First-principles data

Compound	Symmetry	Case	Functional	Remark	Result
HfZrO4	Pc	La on Hf's site next to N on O's site, polar orthorhombic phase, Hf and Zr in alternate (001) planes, charge +1, spin 1/2, on the O site with 2 Hf and 2 Zr at a mean 2.19 Å, about C1 symmetry, nucleus: N with 1 O at 1.36 Å, 1 Hf at 2.15 Å, 1 Zr at 2.15 Å and 1 La at 2.64 Å, part of the defect and with the most spin	r2SCAN on HSE06 geometries	this charge is never the stable one	CQ(¹⁴N) -6.21 MHz; net spin within the atom's Voronoi cell 0.651 electrons
alpha-alumina	-	substitutional Ca impurity at the Al site paired with a substitutional N impurity at the O site, charge -1, spin 1/2, about C1 symmetry, nucleus: N with 3 Al at 1.86 to 1.96 Å and 1 Ca at 2.31 Å, part of the defect and with the most spin	r2SCAN on HSE06 geometries	-	CQ(¹⁴N) 6.01 MHz; net spin within the atom's Voronoi cell 0.841 electrons
wurtzite GaN	P63mc	Fe on Ga's site next to Sn on Ga's site, charge +1, spin 5/2, about Cs symmetry, nucleus: N with 2 Ga at 1.96 Å, 1 Fe at 1.99 Å and 1 Sn at 2.04 Å, 1.99 Å from the atom with the most spin	r2SCAN on HSE06 geometries	-	CQ(¹⁴N) 1.13 MHz; net spin within the atom's Voronoi cell 0.162 electrons
beta-Si3N4	P63/m	C on Si's site next to Hf on Si's site, charge -3, spin 1/2, about C1 symmetry, nucleus: N with 1 C at 1.38 Å, 1 Si at 1.70 Å and 1 Hf at 2.03 Å, 1.38 Å from the atom with the most spin	r2SCAN on HSE06 geometries	-	CQ(¹⁴N) 2.25 MHz; net spin within the atom's Voronoi cell 0.111 electrons
w-aluminum nitride	-	substitutional B impurity at the Al site paired with a substitutional C impurity at the N site, charge +2, spin 1/2, about Cs symmetry, nucleus: N with 4 Al at 1.86 to 1.93 Å, 3.32 Å from the atom with the most spin, mean of 2 alike	DD-PBE0 on HSE06 geometries	the sign means little, as η is near 1	CQ(¹⁴N) 0.47 MHz
sinoite (disilicon dinitride oxide)	-	substitutional Sc impurity at the Si site, charge 0, spin 1/2, about C1 symmetry, nucleus: N with 3 Si at 1.72 to 1.73 Å, 2.76 Å from the atom with the most spin	r2SCAN on HSE06 geometries	-	CQ(¹⁴N) -1.69 MHz; net spin within the atom's Voronoi cell 0.053 electrons
cubic yttrium oxide	Ia-3	substitutional N impurity at the O site paired with a H interstitial, charge +1, spin 1/2, about C1 symmetry, nucleus: N with 1 H at 1.04 Å and 4 Y at 2.40 to 2.60 Å, part of the defect and with the most spin	HSE06 hybrid DFT	this charge is never the stable one; the sign means little, as η is near 1	CQ(¹⁴N) 4.92 MHz; asymmetry parameter η 0.95
cubic boron nitride	-	substitutional C impurity at the N site paired with a H interstitial, charge -1, spin 1/2, about Cs symmetry, nucleus: N with 4 B at 1.55 to 1.56 Å, 3.61 Å from the atom with the most spin, mean of 2 alike	r2SCAN on HSE06 geometries	this charge is never the stable one	CQ(¹⁴N) -0.28 MHz; net spin within the atom's Voronoi cell 0.012 electrons
cubic indium oxide	-	substitutional N impurity at the O site paired with a substitutional Ti impurity at the In site, charge +1, spin 1/2, on the In site with 6 O at a mean 2.19 Å, about C1 symmetry, nucleus: N with 1 Ti at 2.02 Å and 3 In at 2.21 to 2.50 Å, part of the defect and with the most spin	r2SCAN on HSE06 geometries	this charge is never the stable one	CQ(¹⁴N) 4.75 MHz; net spin within the atom's Voronoi cell 0.793 electrons
β-Ga2O3	C2/m	N on O's site next to Zn on Ga's site, charge +2, spin 1, on the Ga site with 4 O at a mean 1.84 Å and the O site with 3 Ga at a mean 1.91 Å, about C1 symmetry, nucleus: N with 1 O at 1.27 Å and 1 Zn at 2.20 Å, part of the defect and with the most spin	r2SCAN on HSE06 geometries	the ground state is unsure	CQ(¹⁴N) 2.28 MHz; net spin within the atom's Voronoi cell 1.291 electrons
4H-silicon carbide	P63mc	substitutional Cl impurity at the C site paired with a N interstitial, 4H polytype, charge -1, spin 1/2, on the hexagonal site of C, about Cs symmetry, nucleus: N with 3 Si at 1.77 to 1.85 Å, part of the defect, 4.09 Å from the atom with the most spin	r2SCAN on HSE06 geometries	-	CQ(¹⁴N) -2.13 MHz; net spin within the atom's Voronoi cell 0.004 electrons
hexagonal La2O3	P-3m1	N on O's site next to Si on La's site, charge +1, spin 1/2, on the O site with 6 La at a mean 2.73 Å, about Cs symmetry, nucleus: N with 5 La at 2.41 to 2.75 Å, part of the defect and with the most spin	r2SCAN on HSE06 geometries	this charge is never the stable one	CQ(¹⁴N) 5.64 MHz; net spin within the atom's Voronoi cell 0.872 electrons